Calculated properties

| Formula | Case | Method | Remark | +1/0 CTL referenced to the VBM of amorphous La2O3 [eV] | 0/-1 CTL referenced to the VBM of amorphous La2O3 [eV] |
|---|---|---|---|---|---|
| hydrogen interstitial close to the amorphous La2O3/amorphous HfO2 interface | within amorphous La2O3, 1.2 Å off interface 1, attached to 1 O in charge state q = +1, to 3 La in charge state q = -1 | r²SCAN | one site in one model; a metastable level in HSE06; includes a wider rearrangement of the stack; the H stays a proton, with its electrons on the stack's own atoms; not converged with the cell's size; the same calculation in HSE06 missed its lab check | 3.33 | 1.21 |